Q: What does DFT-r2SCAN give for ordered Co3Ge0.5Si0.5 in P4/mmm, No. 123?
A: The resistivity times mean free path along worst axis is 12.0 ×10⁻¹⁶ Ω m² and the spin polarisation of current is 91 %.

Task: estimate the DFT-r2SCAN result for La2Pd3Cu in Pmm2, No. 25 (remark: metallic, and in good metals electrons carry most of the heat).
Answer: bulk over shear modulus 5.31, longitudinal sound speed 3.61 km/s, transverse sound speed 1.40 km/s, mean sound speed 1.59 km/s, Debye temperature 169 K and minimum lattice thermal conductivity 0.45 W/(m K)

Task: estimate the DFT-r2SCAN result for DyAl3 in P63/mmc, No. 194.
Answer: elastic constant (C11) 156 GPa, elastic constant (C12) 36.0 GPa, elastic constant (C13) 40.8 GPa, elastic constant (C33) 187 GPa and elastic constant (C44) 78.7 GPa

Q: What does DFT-r2SCAN give for Ca3Pd2Al9 in Immm, No. 71?
A: The field gradient Vzz (Pd) is -3.23 ×10²¹ V/m², the field gradient's asymmetry (Pd) is 0.86, the quadrupole coupling size (Pd) is 51.5 MHz and the highest NQR line (Pd) is 13.9 MHz.